DFT results

With AM05, we obtain for orthorhombic Na4Mg2Zn2SbAs3 (Fmm2, No. 42) (remark: doubtful: the cell and its end members may not have kept one structure) an enthalpy of mixing ΔH_mix from the P-4m2 end members Na2MgZnAs2 and Na2MgZnSb2 of 8.660 meV/atom.